Simulation summary

C23H11F5Se2S2 (space group P-1) by r2SCAN+D3(BJ) => bulk modulus 10 GPa
In6AlAs7 (space group R3m) by PET-OMAD-S (machine-learned potential) => bulk modulus 55 GPa
AgCrRh2 (space group P4/mmm) by PET-OMat-S (machine-learned potential) => bulk modulus 168 GPa
ordered Al1.25Ga0.75NAs (space group Cm) by DFT (PBEsol) => bulk modulus 96 GPa